First-principles data

Formula & Symmetry & Case & Functional & Remark & Isotropic hf interaction constant a of ⁶⁹Ga [MHz] & Ga-69 dipolar hyperfine constant A$_{dip}$ (A∥ = A$_{iso}$ + 2A_dip) [MHz] \\
\hline
wurtzite GaN & P6$_{3}$mc & complex of a Cd-on-Ga substitution and a Zn-on-Ga substitution, charge 0, spin 1, about C1 symmetry, nucleus: Ga with 4 N at 1.94 to 1.95 Å, 4.77 Å from the atom with the most spin & DFT-HSE06 & the isotropic part lacks core polarization & -39.8 & 0.55 \\